Relaxed structures from a DFT study of the gas-phase protolysis Hf(N(CH3)2)3Cp + HCl → Hf(N(CH3)2)2CpCl + HN(CH3)2

They can include metastable forms and fragments. Learned potentials proposed many of the starting structures.

The products' complex (11 C, 1 Cl, 24 H, 1 Hf and 3 N atoms, singlet), relaxed in ωB97X-D3(BJ):
40
pbc="F F F"
Hf 0.141 -0.226 0.558
C 3.037 0.249 1.807
H 2.972 0.868 2.729
H 2.949 -0.804 2.099
H 4.052 0.407 1.392
N 2.018 0.614 0.841
C 2.218 1.995 0.437
H 1.459 2.31 -0.294
H 3.216 2.143 -0.022
H 2.16 2.691 1.302
C 1.119 0.269 -2.176
H 1.766 -0.485 -1.697
H 0.804 -0.133 -3.16
H 1.759 1.152 -2.371
N -0.018 0.602 -1.333
C -0.866 1.568 -1.987
H -1.244 1.195 -2.962
H -1.74 1.82 -1.372
H -0.325 2.514 -2.202
C -2.411 -1.779 -1.116
H -2.838 -2.643 -1.655
H -2.312 -0.938 -1.817
H -3.103 -1.49 -0.316
N -1.088 -2.088 -0.56
C -0.245 -2.728 -1.584
H -0.146 -2.043 -2.436
H -0.693 -3.671 -1.943
H 0.747 -2.94 -1.166
C -2.153 0.73 1.056
H -2.895 0.787 0.261
C -1.189 1.724 1.364
H -1.048 2.668 0.839
C -0.425 1.266 2.467
H 0.409 1.791 2.931
C -0.907 -0.015 2.83
H -0.501 -0.653 3.613
C -1.977 -0.345 1.96
H -2.552 -1.271 1.989
Cl 1.033 -2.365 1.482
H -1.182 -2.746 0.209
